Calculated properties

| Crystal | Space group | System | Functional | Remark | Result |
|---|---|---|---|---|---|
| clean amorphous Al2O3 surface | - | ligand transfer O* + MoF6 → O-MoF5* + F*, which hands F to a top Al atom (originally bonded to 3 O), periodic surface cell, 1.11 nm² in area | r2SCAN+rVV10 | one patch of a glass that a learned potential made | length of the new F-Al bond in the product 1.65 Å; length of the new Mo-O bond in the product 1.80 Å |
| O vacancy near the SiO2/strained-Si0.5Ge0.5(001) interface, strain set by Si | - | 5.7 Å into the amorphous SiO2 from interface 1, total charge +1, reaction: Si-H-Si → Si-Si + H on a nearby anion | r2SCAN | one path at one site in one model; the products have a lower arrangement; only H's modes are counted; not checked against measurements | zero-point correction to the forward barrier (with hydrogen) -0.057 eV; zero-point correction to the forward barrier (with deuterium) -0.040 eV; zero-point correction to the reverse barrier (with hydrogen) -0.154 eV; zero-point correction to the reverse barrier (with deuterium) -0.109 eV; zero-point correction to the reaction energy (with hydrogen) 0.097 eV; zero-point correction to the reaction energy (with deuterium) 0.069 eV |
| α-cristobalite SiO2(101) at a hydroxyl coverage of 4.9 nm⁻² (one OH per silanol Si) | - | reaction O-La(iPrCp)2* + H2O + H2O → O-La(iPrCp)(OH)* + iPrCpH + H2O (co-reactant's ligand exchange; following O-H* + La(iPrCp)3 → O-La(iPrCp)2* + iPrCpH; the grafted La is bonded to two O and two OH of the surface), simulation box cross-sectional area: 1.63 nm2 | transition-state theory on r2SCAN+rVV10 | this method missed its lab check on barriers; a higher saddle may lie on the way; the products lie above the transition state | log10 of the rate constant of crossing the barrier in s⁻¹ (from the adsorbed state, 100 °C) -4.2; log10 of the rate constant of crossing the barrier in s⁻¹ (from the adsorbed state, 200 °C) -0.5; log10 of the rate constant of crossing the barrier in s⁻¹ (from the adsorbed state, 300 °C) 1.9; log10 of the rate constant of crossing the barrier in s⁻¹ (from the adsorbed state, 400 °C) 3.6 |
| scission of the Ge-F bond of Ge(OH)3-F by HF with H3O⁺ in water | - | 3 additional explicit water molecules, 1 M preassociated etchant, alternative associative pathway, not the lowest path found | LC-ωPBE-D3(BJ)/SMD//B3LYP-D4 | this method missed its lab check | Gibbs energy barrier at 25 °C (largest rise from the reactants or any minimum reached first) 47.8 kJ/mol |
| amorphous multicomponent oxide with In, Ga and Zn cations in a mole ratio of 5:1:3 | - | O atom (bonded to 2 In and 2 Zn; 2.92 Å from the defect) at two interstitial H from a split H2 (charge 0; as one H on metal and a hydroxyl; the metals nearest to either H are Zn at 1.7 Å, Zn at 2.0 Å, In at 2.5 Å, In at 2.6 Å and In at 2.6 Å) | LAK on r2SCAN geometries | such values missed their lab check; a learned potential made the glass | quadrupole coupling C_Q of ¹⁷O 3.43 MHz |
| O vacancy with added F near the amorphous HfO2/amorphous SiO2 interface | - | in the amorphous SiO2, 1.5 Å away from interface 1 | HSE06 | one site in one model; shallow levels aren't counted | stable charge with the Fermi level at the VBM of amorphous HfO2 1 e; stable charge with the Fermi level at the CBM of amorphous HfO2 -1 e |
| reaction Ru(cymene)(tmm)* → Ru(cymene)* + tmm* on Ru(0001) precovered with 5.0 O per nm² | - | 1.59 nm² cell, cymene: p-cymene, tmm: trimethylenemethane | harmonic transition-state theory on r2SCAN+rVV10//rev-vdW-DF2 | the same calculation in rev-vdW-DF2 missed its lab check on clean surfaces' barriers; the path may rise further; any barrier to entering the layer is left out; only an estimate, as no saddle converged; may be too fast, as any rise to the separated fragments isn't counted | log10 of the reaction probability per collision from the gas (300 °C, if the layer doesn't block it) -1.4 |
| wurtzite AlN | P63mc | Si on Al's site next to Ti on Al's site, charge 0, C1 symmetry, atom: the defect's Si, with 4 N as neighbours | r2SCAN | - | single-atom (Einstein) wavenumber (stiffest axis, with all other atoms held) 594 cm-1; single-atom (Einstein) wavenumber (middle axis, with all other atoms held) 541 cm-1; single-atom (Einstein) wavenumber (softest axis, with all other atoms held) 526 cm-1 |
| bare Ge(100), with buckled dimers (p(2×2)) | - | band of the symmetric Si-C stretch of CH3 bonded to Si (one mode per cell) at the reacting site after the step SiMe3(NMe2) → SiMe3* + NMe2*, 1.3 nm² cell | r2SCAN+rVV10 | the product may have lower forms | mean length of the stretching bonds 1.872 Å; Cartesian force constant between the bond's two atoms (along the bond) 14.2 eV/Å² |
| amorphous multicomponent oxide with In, Ga and Zn cations in a mole ratio of 2:3:1 | - | Zn atom (neighbours O at 1.92, 1.99, 2.05 and 2.45 Å; H at 1.72 Å; nearest metal Ga at 2.99 Å; 1.72 Å from the defect) at an O vacancy holding one H (charge 0; as H on metal; the missing O was bonded to 2 In, 1 Ga and 1 Zn; nearest metals In at 2.0 Å, Zn at 2.2 Å, Ga at 2.4 Å, In at 2.9 Å and Ga at 3.5 Å) | r2SCAN | not checked against measurements; a learned potential made the glass; it may ionize in a larger cell; the isotropic part lacks core polarization; this form is never the stable one in HSE06 | isotropic ⁶⁷Zn hyperfine coupling 12.3 MHz; principal ⁶⁷Zn hyperfine value (smallest in size) 10.3 MHz; principal ⁶⁷Zn hyperfine value (middle in size) 11.1 MHz; principal ⁶⁷Zn hyperfine value (largest in size) 15.5 MHz |
| hydrogenated amorphous silicon (a-Si:H) containing 10% hydrogen (H12Si108 supercell) | - | reaction Si-H + HCl → Si-Cl + H2 of one molecule with one Si-H bond, single 1.49 Å Si–H bond, a low-TS choice, attacked Si with r(Si–H) = 1.49 Å and r(Si–Si) = 2.40, 2.44, 2.47 Å, leaving H linked to 1 Si | r2SCAN+rVV10 | not checked against measurements; a learned potential made the glass; some cells of the glass have a lower form | energy of the molecule beside the bond before it reacts (relative to the free gas and the empty glass) -0.43 eV |
| gaseous YCl3(PMe3) | - | name: trichloro(trimethylphosphine)yttrium | binary-encounter-Bethe (BEB) theory on G0W0 levels//ωB97X-D3(BJ) | not checked against measurements | peak total electron-impact ionization cross section 28.0 Å²; electron energy at the peak of the ionization cross section 68 eV |
| rhodium monosilicide | Pnma | helium diffusing interstitially, along the migration path, He displaces a host Si atom and occupies its site | RPBE on rescaled r2SCAN geometries | not checked against measurements | migration barrier for diffusion in three dimensions (without zero-point energy) 1.18 eV; migration barrier for diffusion in three dimensions (with zero-point energy from r2SCAN) 1.12 eV |
| β-Si3N4(0001) covered with NH2 (6.0 nm⁻²) and NH (6.0 nm⁻²) | - | band of the bend of NH bonded to two Si (the higher in wavenumber of 2 such; one mode per cell) at the reacting site before the step N-H* + N-Hf(NH2)3* → (N)2Hf(NH2)2* + NH3 (earlier: HfCl4 binds at N-H and loses Cl as HCl, then NH3 replaces the grafted group's Cl with NH2, releasing HCl (three times)), computational cell 1.5 nm² in area | PBEsol | not checked against measurements; rough, from few k-points | infrared intensity (per cell, summed over both in-plane directions) 410 km/mol |
| BN | F-43m | interstitial Hf, in the lowest form on its migration path | PBEsol | not checked against measurements | relaxation volume (charge +2, Fermi level at the valence band top) 26.5 Å³; relaxation volume (charge +2, Fermi level at the conduction band bottom) 27.3 Å³ |
| single Au atom on free-standing monolayer 1H-WS2 with a V_WS3 vacancy complex (one W and three neighbouring S, cut from the upper face) | - | adatom binding site reached from the lower side | r2SCAN+rVV10 | - | shortest Au-S distance 2.64 Å |